Calculated properties

Q: What does HSE06 on r2SCAN geometries give for an Mo atom inserted into amorphous Y₂O₃ (q = +1, EF = Eg/2 above the VBM, average of the lowest-energy sites of all cells) (remark: not checked against measurements; a learned potential made the glass; the glass settled further in some cells)?
A: The E_sol vs. isolated Mo atom is -3.19 eV.

Q: What does r2SCAN on r2SCAN+rVV10 geometries give for a Zr atom (bonded to 4 Cl, and to 2 F of the surface) of intact adsorbed ZrCl4 on amorphous HfO2 with 6.7 F per nm² (coverage 0.84 per nm²) (remark: one small patch, and a learned potential made the glass; the surface is metastable, as it has a lower form; a bond of the surface opens)?
A: The ground-state Bader charge of Zr is 2.54 e, the Bader charge on Zr in the core-hole state, including the charge of the hole is 2.48 e and the ΔN_Bader of the adsorbate (core-hole state minus ground state, overestimates charge transfer) is 0.30.